{"compound": "hexagonal MoSiC₂", "space_group": "P6₃mc", "method": "DFT-r2SCAN", "lowest zone-centre optic mode frequency (negative when imaginary) [1/cm]": 86.15}
{"compound": "tetragonal Ge₂Si", "space_group": "I4̄m2", "system": "biaxially strained by +2% in the (110) plane, cell otherwise fixed", "method": "PET-MAD-S 1.6 (machine-learned potential)", "lowest zone-centre optic mode frequency (negative when imaginary) [1/cm]": 86.67}